Computed values

Formula & System & Theory & Remark & Result \\
\hline
a-In-Ga-Zn-O (In:Ga:Zn = 1:3:6) containing an O_i defect & at a site where it rests at charge 0 as a peroxide ion, with O bonded to Zn at 1.92 Å, Zn at 1.95 Å, Zn at 2.24 Å, and O bonded to Zn at 1.98 Å, Zn at 2.10 Å & HISS & a learned potential made the glass; not checked against measurements, and a related check on crystals missed; a single hole may be bound too weakly; one site in one model; includes a lasting rearrangement of the glass & (0/-) level's depth below the conduction band minimum 0.81 eV; (-/2-) level's depth below the conduction band minimum 1.99 eV; (0/-) level relative to the valence band maximum 2.96 eV; (-/2-) level relative to the valence band maximum 1.78 eV \\
interstitial oxygen in amorphous gallium zinc oxide (Ga:Zn = 5:1) & at a site where it rests at charge 0 as a peroxide ion, with O bonded to Ga at 1.82 Å, and O bonded to Zn at 1.92 Å, Ga at 1.92 Å & DD-PBE0 & a learned potential made the glass; not checked against measurements, and a related check on crystals missed; one site in one model & (0/2-) level's depth below the conduction band minimum 2.27 eV; (0/2-) level relative to the valence band maximum 2.55 eV \\
interstitial oxygen in amorphous indium zinc oxide (In:Zn = 5:1) & at a site where it rests at charge 0 as a peroxide ion, with O bonded to In at 2.16 Å, In at 2.24 Å, and O bonded to In at 2.16 Å, In at 2.28 Å & DFT (r2SCAN) & a learned potential made the glass; not checked against measurements, and a related check on crystals missed; a single hole may be bound too weakly; one site in one model; includes a lasting rearrangement of the glass & (0/-) level's depth below the conduction band minimum 0.06 eV; (-/2-) level's depth below the conduction band minimum 0.48 eV; (0/-) level relative to the valence band maximum 0.69 eV; (-/2-) level relative to the valence band maximum 0.27 eV \\
F_O in a-InGaZnO4 & at an O site originally bonded to Ga at 1.92 Å, Zn at 1.94 Å, Zn at 1.99 Å, Zn at 2.06 Å & DD-PBE0 & a learned potential made the glass; not checked against measurements; one site in one model & (+/-) level's depth below the conduction band minimum -0.39 eV \\